methylated amorphous SiO2 (a model of SiOCH), with 2.8 Si-CH3 and 1.4 OH per nm², HfCl4 adsorbed on a full inhibitor layer of butylphosphonic acid (bound by BuPO3H2 + OH* → PC4H10O3* + H2O; 0.7 per nm²), 1.45 nm² cell; rev-vdW-DF2//r2SCAN+rVV10 (remark: not checked against measurements; one patch of a glass that a learned potential made; the slab may have a lower form); molecular ΔE_ads (negative for binding) -1.43 eV
clean W(110), H2O adsorbed on a full inhibitor layer of 3-hexyne (bound by hexyne → C6H9* + ½ H2; 3.4 per nm²), cell footprint 1.48 nm²; optB88-vdW//r2SCAN+rVV10 (remark: r2SCAN+rVV10 missed its lab check on layers' densities and losses); molecular ΔE_ads (negative for binding) -0.26 eV
clean Ru(0001), HfI4 adsorbed on a full inhibitor layer of aniline (bound by aniline → C6H6N* + ½ H2; 1.9 per nm²), less one molecule per cell,, cell footprint 1.57 nm²; optB88-vdW//r2SCAN+rVV10 (remark: not checked against measurements); molecular ΔE_ads (negative for binding) -4.43 eV
amorphous Si3N4 with 4.3×10¹⁴ cm⁻² NH2 and 4.3×10¹⁴ cm⁻² NH, Mo(CO)6 adsorbed on a full inhibitor layer of acetic acid (bound by AcOH + NH2* → C2H3O2* + NH3; 4.3 per nm²), cell footprint 1.16 nm²; rev-vdW-DF2//r2SCAN+rVV10 (remark: not checked against measurements; one patch of a glass that a learned potential made; the slab has a lower form); molecular ΔE_ads (negative for binding) -0.51 eV